Calculated properties

Task: estimate the HSE06-D3(BJ) on r2SCAN+rVV10 geometries result for one O atom on free-standing pristine monolayer 1H-WSe2 (where it lands).
Answer: calculated gap between the highest occupied and lowest unoccupied states at Γ for a sheet supercell of 81 atoms 2.00 eV